Formula & Symmetry & measured & Method & Remark & Formation energy [eV/atom] \\
\hline
WYN3 & P21/m & - & LDA & - & -1.33 \\
ferroelectric LN & R3c & formation enthalpy = -1338 kJ/mol & GGA-PBEsol & - & -2.63 \\
In2Te2BrI & Cm & - & RPA@r2SCAN & - & -0.63 \\
Ge3SnSeTe3 & P4/mmm & - & LDA & doubtful: it includes the strain energy of another functional's geometry & -0.10 \\
RuCaSr2O6 & I4/m & - & r2SCAN+D3(BJ)-ATM & - & -2.45 \\
ZrSrSb & I4/mmm & - & revTPSS & doubtful: it includes the strain energy of another functional's geometry & -0.76 \\
Al4SbAs3 & P21 & - & LDA & doubtful: it includes the strain energy of another functional's geometry & -0.28 \\
NbYN2 & R-3m & - & optB88-vdW & - & -1.66 \\
Na7LiO4 & P-43m & - & GGA-PBEsol & - & -1.26 \\
NiAuCu2Sn8 & I4/mmm & - & SevenNet-l3i5 (machine-learned potential) & - & -0.05 \\
Mo6V & R-3m & - & HSE06 & - & -0.08 \\
Ga3In2P5 & I-4m2 & - & r²SCAN & - & -0.44 \\
Au2Nb5Hf & P-4m2 & - & GGA-PBEsol & - & -0.18 \\
Pt4Nb & I4/m & - & MACE-MPA-0 (machine-learned potential) & - & -0.54 \\
Ag2ScSi2 & I4/mmm & - & GGA-PBEsol & - & -0.32 \\
La2PbTiO6 & R-3 & - & MS0 & - & -3.01 \\